DFT results

## MgZnCl4 (space group C2/m), -0.8% biaxial strain in the (100) plane
MACE-MPA-0+D3(BJ) (machine-learned potential) results
volume: 21.3 Å³ per atom